Simulation summary

Q: What does r²SCAN give for Tm$_{3}$Pd$_{4}$Ge$_{4}$ [Immm]?
A: The ΔE$_{f}$ is -0.95 eV/atom.

Q: What does r2SCAN+rVV10 give for Na$_{5}$Nd$_{4}$Si$_{4}$O$_{16}$F [I-4]?
A: The ΔE$_{f}$ is -3.18 eV/atom.

Q: What does r²SCAN give for Ba3Zn2Ge2 [Immm]?
A: The ΔE$_{f}$ is -0.54 eV/atom.

Task: estimate the B3LYP result for KAlTe$_{2}$ [I4/mcm].
Answer: ΔE$_{f}$ -1.04 eV/atom

Q: What does PBEsol give for LaNb$_{2}$Ge$_{2}$ [I4/mmm]?
A: The ΔE$_{f}$ is -0.64 eV/atom.

Task: estimate the r²SCAN result for La4Cu3Bi8 [P-4m2].
Answer: ΔE$_{f}$ -0.68 eV/atom

Task: estimate the r²SCAN result for Zn$_{3}$BeS$_{4}$ [P-43m].
Answer: ΔE$_{f}$ -1.02 eV/atom

Q: What does HSE06 give for Mg$_{2}$OS [Pmmn]?
A: The ΔE$_{f}$ is -2.13 eV/atom.

Task: estimate the r2SCAN+U result for LiV4O10 [Pmn21].
Answer: ΔE$_{f}$ -2.36 eV/atom

Task: estimate the r²SCAN result for CaZnGe [P6$_{3}$/mmc].
Answer: ΔE$_{f}$ -0.63 eV/atom

Task: estimate the HSEsol result for CuPt-ordered InGaSb2 [R3m].
Answer: ΔE$_{f}$ -0.19 eV/atom

Q: What does r2SCANh give for huntite-type YGa3(BO3)4 [R32]?
A: The ΔE$_{f}$ is -2.62 eV/atom.

Q: What does HSE06 give for SrZnF$_{4}$ [C2/c]?
A: The ΔE$_{f}$ is -3.24 eV/atom.

Task: estimate the r²SCAN result for Y$_{4}$Ir$_{3}$Ge [Amm2].
Answer: ΔE$_{f}$ -0.88 eV/atom

Task: estimate the r2SCAN+rVV10 result for GeAsSe [Pnna].
Answer: ΔE$_{f}$ -0.20 eV/atom

Q: What does r2SCAN+rVV10 give for Y$_{2}$Ga [Pnma]?
A: The ΔE$_{f}$ is -0.52 eV/atom.